Calculated properties

reaction RhCp(CO)2* + O* → Rh(CO)2* + cyclo[CH(O)CHCHCHCH]* on Rh(100) | optB88-vdW//rev-vdW-DF2 (remark: the same calculation in rev-vdW-DF2 missed its lab check; an adsorbate's ring lies on the surface, and has nearly left its metal; the path's real top is probably higher; only an estimate, as no saddle converged) | activation energy relative to the separately adsorbed reactants: 1.13 eV